* SnNiO3 in R-3, (0001) surface plane, 9.2 Å film: MACE-MPA-0 (machine-learned potential) surface formation energy 1.60 J/m^2